Simulation summary

Calculations on a Cl atom (bonded to 2 Cu of the surface; one of 2 alike) of reacted Si2Cl6 (split into Cl4Si2 (on Cu and O) and 2 × Cl (on Cu)) on bare Cu₂O (111) substrate (coverage 0.81 per nm²) with r2SCAN+rVV10 (remark: another termination may be more stable; the surface is metastable, as it has a lower form; other products may be lower) yield a minimum Cl–Cu bond distance to the substrate of 2.09 Å, a maximum Cl–Cu bond distance to the substrate of 2.55 Å and a height along the surface normal, measured from the adsorbate-free slab's topmost heavy atom of 1.1 Å.
With r2SCAN+rVV10, we obtain for a Cl atom (bonded to 3 Cu of the surface; one of 2 alike) of the adsorbed product of the step SiH2Cl* → SiH2* + Cl* (earlier: SiH2Cl2 dissociates at its bond to Cl) on clean Cu(111) surface (coverage 1.14 per nm²) (remark: the product may have lower forms) a minimum Cl–Cu bond distance to the substrate of 2.32 Å, a maximum Cl–Cu bond distance to the substrate of 2.41 Å and a height along the surface normal, measured from the adsorbate-free slab's topmost heavy atom of 1.9 Å.